Crystal, Space group, System, Method, Remark, Result
SbSBr (antimony sulfide bromide), Pnma, "neutral S-on-Br antisite, 24 atoms/cell", LDA, "doubtful: the moment doesn't fit the electron count, so bands are partly filled on this k-mesh", total spin moment ms of the cell 0.899 Bohr magnetons; maximum site-projected spin moment 0.319 Bohr magnetons
ordered Ga0.5Al0.5Sb, R3m, "neutral Ga-on-Sb antisite (next to 3 Al and 1 Ga), 28 atoms/cell", PBE+D3(BJ), -, total spin moment ms of the cell 0.000 Bohr magnetons; maximum site-projected spin moment 0.000 Bohr magnetons
Ge2SiN4, R3m, "Al at the Si position (6-fold site), substituted fraction x = 1/4", LDA, doubtful, total spin moment ms of the cell 0.369 Bohr magnetons; maximum site-projected spin moment 0.037 Bohr magnetons
AlB3N4, Pm, "Ge at the Al position, substituted fraction x = 1/4", mBJ, -, total spin moment ms of the cell 1 Bohr magnetons; maximum site-projected spin moment 0.295 Bohr magnetons
CrAsBr, R3m, "neutral C at an interstitial site, 24 atoms/cell", PBEsol, -, total spin moment ms of the cell 17.94 Bohr magnetons
HfCo2, Fd-3m, "neutral H at an interstitial site, 24 atoms/cell", PBEsol, doubtful, total spin moment ms of the cell 4.84 Bohr magnetons
KCl (muriate of potash), Immm, "neutral Cl vacancy, 32-atom simulation cell, -1% equibiaxial strain parallel to (110)", r²SCAN, -, total spin moment ms of the cell 1 Bohr magnetons; maximum site-projected spin moment 0.017 Bohr magnetons
LiC, Immm, "neutral H at an interstitial site, 32-atom simulation cell, -1.2% equibiaxial strain parallel to (001)", r²SCAN, -, total spin moment ms of the cell 1 Bohr magnetons; maximum site-projected spin moment 0.153 Bohr magnetons
4H-BaMnO3, P63/mmc, "neutral Ba vacancy (site 1 of 2), 40-atom cell", PBEsol, not the ground state, total spin moment ms of the cell 22 Bohr magnetons; maximum site-projected spin moment 2.289 Bohr magnetons
ZrGeO4, P4/nbm, "Bi substituting for Ge, 1 in 4", LDA, -, total spin moment ms of the cell 0.968 Bohr magnetons; maximum site-projected spin moment 0.265 Bohr magnetons
GeSi2O6, C2, "N at the O position (site 3 of 3), N doping level: 4.17%", AM05, -, total spin moment ms of the cell 1 Bohr magnetons; maximum site-projected spin moment 0.745 Bohr magnetons
K2WO4, P-1, "Nb substituting for W, 1 in 4", r²SCAN, -, total spin moment ms of the cell 0.999 Bohr magnetons; maximum site-projected spin moment 0.635 Bohr magnetons